Computed values

compound; space group; case; theory; result
Ga5AlN6; P3m1; -3.6% biaxial strain in the (10-10) plane, other dimensions held; SevenNet-0 (machine-learned potential); "energy relative to the unstrained cell 42.57 meV/atom; mean in-plane stress, positive in tension -17.65 GPa"
cubic TiS2; Fd-3m; +2.25% biaxial strain in the (001) plane, other dimensions held; DFT-PBE; "energy relative to the unstrained cell 5.564 meV/atom; mean in-plane stress, positive in tension 2.188 GPa"
BaSr2Ti3O9; P-3m1; -1% biaxial strain parallel to (11-20); SevenNet-0 (machine-learned potential); "energy relative to the unstrained cell 2.660 meV/atom; mean in-plane stress, positive in tension -3.427 GPa"
In3Al2P5; R3m; +1.2% biaxial strain parallel to (0001); GFN1-xTB (tight binding); "energy relative to the unstrained cell 2.651 meV/atom; mean in-plane stress, positive in tension 1.459 GPa"
In2GeHfO7; Cm; -1.5% biaxial strain parallel to (001); DFT-PBEsol; "energy relative to the unstrained cell 4.358 meV/atom; mean in-plane stress, positive in tension -3.136 GPa"
α-quartz SiO2; -; -1% biaxial strain parallel to (0001); Tersoff (force field); "energy relative to the unstrained cell 0.911 meV/atom; mean in-plane stress, positive in tension -1.093 GPa"
N-phase NaNbO3; -; +0.8% biaxial strain parallel to (0001); DFT-PBEsol; "energy relative to the unstrained cell 0.940 meV/atom; mean in-plane stress, positive in tension 1.847 GPa"
MgMnZnN3; Cc; +2.4% biaxial strain parallel to (100); PET-OMat-S (machine-learned potential); "energy relative to the unstrained cell 9.675 meV/atom; mean in-plane stress, positive in tension 5.381 GPa"
CdHgTe2; P3m1; [11-20], [1-100] shear strain component = +5.4%; Stillinger-Weber (force field); "energy relative to the unstrained cell 5.321 meV/atom; shear stress 0.940 GPa"
Fe2O3; R-3c; +1% uniaxial deformation along [11-20]; CHGNet 0.3.0 (machine-learned potential); "energy relative to the unstrained cell 0.463 meV/atom; uniaxial stress, positive in tension 1.411 GPa"
YSc6AlN8; C2/m; +1.6% uniaxial strain along [001]; PET-OMAD-S (machine-learned potential); "energy relative to the unstrained cell 2.885 meV/atom; uniaxial stress, positive in tension 4.995 GPa"
wurtzite GaSb; P63mc; -1% uniaxial strain along [11-20]; PW91; "energy relative to the unstrained cell 0.674 meV/atom; uniaxial stress, positive in tension -0.745 GPa"
CdSb; Pbca; +1.5% biaxial strain parallel to (001); DFT-PBE; "energy relative to the unstrained cell 2.885 meV/atom; mean in-plane stress, positive in tension 0.994 GPa"
Hg2GeSe4; I-4; (100) in-plane biaxial strain of +1.5%, no out-of-plane cell relaxation; DFT-PBEsol; "energy relative to the unstrained cell 2.309 meV/atom; mean in-plane stress, positive in tension 0.984 GPa"
ScGa2In3N6; C2/m; +1% uniaxial deformation along [001]; MACE-MPA-0 (machine-learned potential); "energy relative to the unstrained cell 0.938 meV/atom; uniaxial stress, positive in tension 2.553 GPa"
Al2In2BiAs2Sb; Pmm2; -3% uniaxial deformation along [010]; PBE+D3; "energy relative to the unstrained cell 5.732 meV/atom; uniaxial stress, positive in tension -2.028 GPa"